DFT results

| crystal | space group | system | method | remark | optical transition energy (median) [eV] |
|---|---|---|---|---|---|
| YSeCl | F-43m | on the lattice of LaSeCl | GGA-PBEsol | - | 4.957 |
| CsRbHgTe | F-43m | - | HSE06+BSE | - | 2.689 |
| GaBiTe$_{2}$ | R-3m | - | r²SCAN | - | 1.363 |
| GaSb$_{2}$O$_{4}$Br | P4/mmm | - | HSE06+BSE | - | 5.538 |
| LiMg2NS | P4/mmm | - | rMGGAC | - | 7.115 |
| SrMgAlNbO$_{6}$ | F-43m | - | r²SCAN | - | 8.842 |
| Sc$_{3}$RbCu$_{2}$O$_{6}$ | C2/m | - | AK13 | - | 7.083 |
| YAuO$_{2}$ | R-3m | - | GGA-PBEsol | doubtful: two programs disagree under PBEsol | 5.839 |
| CaBiO$_{2}$I | I4mm | - | rMGGAC | - | 6.998 |
| cubic double perovskite strontium aluminum niobate | - | - | r²SCAN | - | 9.178 |
| RbAuO2 | C2/m | on the lattice of KAuO2 | TASK | - | 7.724 |
| NaCuAl$_{2}$O$_{4}$ | R-3m | 2 + 2 superlattice | GGA-PBEsol | - | 9.288 |